Calculated properties

Ge in Fd3̄m, ordered Si-for-Ge substitution (1 per 8 Ge sites), neutral Ge7Si cell of symmetry P-43m, in shear on (111) along [11-2], other stresses relaxed; RPBE (remark: not checked against measurements; earlier instabilities weren't tested); ideal shear strength (first peak of the true stress) 5.24 GPa; engineering shear strain at the peak stress 24.5 %; change in the ideal shear strength from the pure host's 6.2 %
YAG (Y₃Al₅O₁₂) in Ia3̄d, Zn interstitial defect; r²SCAN with HSE06 band edges (remark: a lower state may be missing; a charge may not be stable); zero phonon line (hole capture at charge +1) 5.33 eV; relaxation energy (hole capture at charge +1) 1.60 eV; mean phonon energy (hole capture at charge +1) 68 meV; lower bound on the Huang Rhys factor (hole capture at charge +1) 23.6; classical barrier to nonradiative capture (hole capture at charge +1) 2.17 eV; emission width at 300 K (hole capture at charge +1) 0.83 eV
δ-ZnCl₂ (100) slab, reaction Zn(PMe3)2* + 2 Cl* → Zn vacancy + ZnCl2(PMe3)2(g) at a top Zn atom (originally bonded to 4 Cl), 1.82 nm² cell; rev-vdW-DF2//r²SCAN+rVV10 (remark: not checked against measurements; a state may be metastable); desorption energy of the etch product 1.98 eV
N(Si)2(Ga) dangling-bond defect near the interfaces of Si₃N₄ with the polar faces of GaN, 1.3 Å into the amorphous Si3N4 from interface 1, the Ga face, (0001), of GaN against Si3N4, total charge 0, reaction: N-H + H′2 → N-H′ + HH′; r²SCAN+rVV10 (remark: one path at one site in one model; an end point may not be fully relaxed; not checked against measurements); energy of the initial state relative to the neutral passivated site alone and H2 in the gas 1.09 eV
aqueous cleavage of the Si-O bond of Si(CH3)3-OSi(OH)3 (a cluster model of a silylated oxide or low-k film) by HF with HCl, 3 further explicit waters, etchant at 1 mol/L, its parts already together, direct path with no adduct; r²SCAN-D4/SMD//B3LYP-D4 (remark: this method missed its lab check); Gibbs energy barrier at 25 °C (largest rise from the reactants or any minimum reached first) 94.9 kJ/mol; log10 of the Eyring rate per bond in s⁻¹ (25 °C, 1 mol/L of preassociated etchant) -3.8
3C-SiC:Sn (F-43m, 0.926% of C sites, [Sn] = 4.5×10²⁰ cm⁻³), periodic array of neutral dopants, at the undoped r2SCAN lattice, no spin-orbit coupling; TASK on r²SCAN geometries (remark: not checked against measurements); number of free carriers per dopant in the host's bands 0.00
gas-phase dissociation ZnEt2(OH2)⁺ → ZnEt(OH2) + C2H5⁺; ωB97M-V//ωB97X-D3(BJ) (remark: not checked against measurements); dissociation energy at 0 K 3.35 eV
gas-phase dissociative ionization e⁻ + Co(acac)2 → Co(acac)⁺ + acac + 2 e⁻, acac: acetylacetonato; B2GP-PLYP-D3(BJ)//ωB97X-D3(BJ) (remark: not checked against measurements); thermochemical threshold energy at 0 K 11.29 eV
a-In-Zn-O (cation ratio In:Zn = 1:1), O atom (neighbours In at 2.07 Å (which has 5 O), In at 2.09 Å (5 O), Zn at 2.27 Å (5 O)), defect-free, quenched sample 3, 1 eV broadening, energy scale calibrated to ZnO's measured peak; r²SCAN with half a core hole (remark: such values missed their lab check; a learned potential made the glass); onset of the O K-edge absorption (where the cross-section reaches 0.25 Mb) 530.53 eV; centroid of the O K-edge absorption (over 528 to 548 eV) 538.11 eV; peak energy of the O K-edge absorption (1st of 4 peaks) 532.3 eV; peak energy of the O K-edge absorption (2nd of 4 peaks) 535.8 eV; peak energy of the O K-edge absorption (3rd of 4 peaks) 538.9 eV; peak energy of the O K-edge absorption (4th of 4 peaks) 544.2 eV
amorphous In-Ga-Zn-O (In:Ga:Zn = 2:1:2), In atom (neighbours O at 2.06, 2.07, 2.13 and 2.13 Å; nearest metal Zn at 3.14 Å; 1.91 Å from the defect) at an O vacancy (charge +1; the missing O was bonded to 1 In, 1 Ga and 1 Zn; nearest metals Zn at 1.8 Å, In at 1.9 Å, Ga at 2.4 Å, Zn at 3.0 Å and In at 3.3 Å); HSE06 on r²SCAN geometries (remark: a learned potential made the glass; this form is never the stable one in HSE06); net s spin on the atom (in its PAW sphere) 0.036 electrons; net p spin on the atom (in its PAW sphere) 0.031 electrons; net d spin on the atom (in its PAW sphere) 0.017 electrons
the reaction cyclo[C(CCH)CHCHCHCHCH]* + O* → cyclo[C(CCH)CCHCHCHCH]* + OH* on Mo(110); rev-vdW-DF2 (remark: not checked against measurements); reaction energy (each species adsorbed separately) 1.29 eV
adsorbed Ru 4-mer on clean rutile-type TiO₂(110), lowest form found, unreacted with the surface; HSE06+D3(BJ)//r²SCAN+rVV10 (remark: the same calculation in r2SCAN+rVV10 missed its lab check; depends on the slab's thickness); binding energy per atom against isolated adatoms (positive if bound) 1.18 eV; binding energy per atom against free atoms (positive if bound) 3.50 eV; energy to split into adsorbed clusters of 2 and 2 atoms 2.11 eV
TiSi₂ in Fddd, randomly distributed Ge_Si substitutional defects, 6.2 per 100 lattice sites, or 9% of the Si sites; r²SCAN on PBEsol geometries; rough share of the projected density of states at the Fermi level (on Ti) 81 %; rough share of the projected density of states at the Fermi level (on Si) 16 %; rough share of the projected density of states at the Fermi level (on Ge) 3 %
Y in place of Hf at the 180° domain wall on (110) in polar orthorhombic (Pca21) HfO2, with the tetragonal pattern reversed and the polar layers in register, charge -1, defect at (0, 0, 0) of the non-polar parent's cell, one defect per 73 Å² of wall; PBEsol on r²SCAN+rVV10 geometries (remark: not checked against measurements; uncorrected for its images' field, which can attract the wall); binding energy to the wall (positive if they attract) 0.044 eV; size of its energy difference between the two domains 0.001 eV
GaN, Ga-vacancy-assisted migration of Ga-site Hf, path: the lowest for long-range travel within one plane, charge -2; HSE06 (remark: a rival form or path lies close; not checked against measurements); lowest principal value of the saddle's elastic dipole less the ground state's orientation average (positive if it expands the crystal) -11.9 eV; middle principal value of the saddle's elastic dipole less the ground state's orientation average (positive if it expands the crystal) 3.6 eV; highest principal value of the saddle's elastic dipole less the ground state's orientation average (positive if it expands the crystal) 11.4 eV
RhAl in Pm3̄m, V_Rh–C complex; r2SCAN (remark: not checked against measurements); log10 of the vacancies per host atom needed to trap half of the C (100 °C) -18.6; log10 of the vacancies per host atom needed to trap half of the C (400 °C) -10.6; log10 of the vacancies per host atom needed to trap half of the C (800 °C) -6.9